At the r2SCAN level, the lanthanum platinum silicide La2PtSi3 (space group P6/mmm) shows a r2SCAN resistivity of a square wire of width 8 nm at 300 K of 101.5 micro-ohm cm.